Co1 Fe1 (P$\bar{3}$m1, No. 164), nickel dopant on a cobalt site (Ni$_{Co}$), biaxial ε$_∥$ = +1.5% on (0001), 25% Ni / rSCAN (remark: not the ground state) / density of states within about 0.4 eV of the Fermi level 0.888 states/eV per atom / spin polarisation near the Fermi level -69.38 % / net spin moment of the cell 16.2 μB / largest spin moment on one atom 2.725 μB
fcc zirconium / PBE / density of states within about 0.4 eV of the Fermi level 1.395 states/eV per atom
Cs1 K3 (P4/mmm, No. 123) / SCAN / density of states within about 0.4 eV of the Fermi level 0.838 states/eV per atom
B1 C1 Mo2 (R$\bar{3}$m, No. 166), neutral carbon self-interstitial (C$_{i}$), 28 atoms/cell / LDA / density of states within about 0.4 eV of the Fermi level 0.507 states/eV per atom
TiTaAlC (P63mc), neutral Ta-on-Ti antisite, 32-atom cell / rev-vdW-DF2 / density of states within about 0.4 eV of the Fermi level 0.340 states/eV per atom
1T-hafnium ditelluride (P$\bar{3}$m1, No. 164) / PBE / density of states within about 0.4 eV of the Fermi level 0.256 states/eV per atom
NbMoN2 (P3m1) / r2SCAN / density of states within about 0.4 eV of the Fermi level 0.311 states/eV per atom
Nb3 Se8 Sn1, sheet / GFN1-xTB (tight binding) / density of states within about 0.4 eV of the Fermi level 0.897 states/eV per atom
N2 Ti1 Zr1 (P3m1, No. 156), tungsten dopant on a zirconium site (W$_{Zr}$), 1-in-9 replacement / LAK / density of states within about 0.4 eV of the Fermi level 0.316 states/eV per atom
Li2MgMnPd4 (R-3m) / RPBE / density of states within about 0.4 eV of the Fermi level 0.260 states/eV per atom / spin polarisation near the Fermi level -5.74 % / largest spin moment on one atom 3.786 μB
Al4 Cu1 Pt1 (I422, No. 97) / r2SCAN / density of states within about 0.4 eV of the Fermi level 0.344 states/eV per atom
As1 Nb2 P1 (Imm2, No. 44), neutral missing niobium atom (v$_{Nb}$) (next to 4 As and 2 P), +2% biaxial strain in the (001) plane ({001} in the parent tetragonal cell), 36-atom supercell / PBEsol / density of states within about 0.4 eV of the Fermi level 0.448 states/eV per atom
rock-salt indium nitride, hafnium dopant on an indium site (Hf$_{In}$), 1-in-16 replacement / PBEsol / density of states within about 0.4 eV of the Fermi level 0.058 states/eV per atom
MoTaTe4 (P-6m2) / vdW-DF-C09 (remark: doubtful: the average over energy may be far from the value at the Fermi level itself, and can even change the other way) / density of states within about 0.4 eV of the Fermi level 0.436 states/eV per atom
Hf1 N3 Nb1 Zr1 (I4mm, No. 107), neutral niobium-on-hafnium antisite defect (Nb$_{Hf}$), 30 atoms/cell / r2SCAN / density of states within about 0.4 eV of the Fermi level 0.310 states/eV per atom
Ag1 Ir1 Te4 (P2$_1$/c, No. 14) / PBEsol / density of states within about 0.4 eV of the Fermi level 0.312 states/eV per atom
WC-type tantalum arsenide, neutral interstitial boron (B$_{i}$), 36 atoms/cell / rev-vdW-DF2 / density of states within about 0.4 eV of the Fermi level 0.241 states/eV per atom
YIn3N4 (Pm-3m), C substituting for N (next to 6 In), 6.25% C / PW91 / density of states within about 0.4 eV of the Fermi level 0.182 states/eV per atom
Be2 Ca1 Ge2 (P4/nmm, No. 129), neutral calcium-on-germanium antisite defect (Ca$_{Ge}$) (5-fold site), 30 atoms/cell / PBE / density of states within about 0.4 eV of the Fermi level 0.220 states/eV per atom
Al1 Mo6 Pt1 (Pm$\bar{3}$, No. 200), silver dopant on a platinum site (Ag$_{Pt}$), 1-in-4 replacement / PBEsol / density of states within about 0.4 eV of the Fermi level 0.652 states/eV per atom
NaAu2 (Fd-3m), Pt substituting for Au, 25% Pt / RPBE / density of states within about 0.4 eV of the Fermi level 0.275 states/eV per atom
Si7CGe6 (P1), neutral Ge vacancy (site 2 of 6), 28-atom cell / LDA / density of states within about 0.4 eV of the Fermi level 0.201 states/eV per atom
rock-salt tin monophosphide, neutral interstitial hydrogen (H$_{i}$), 32 atoms/cell / PBEsol / density of states within about 0.4 eV of the Fermi level 0.326 states/eV per atom
C4 Ti7 W1 (R3m, No. 160), chlorine dopant on a carbon site (Cl$_{C}$) (next to 6 Ti), 1-in-8 replacement / r2SCAN / density of states within about 0.4 eV of the Fermi level 0.701 states/eV per atom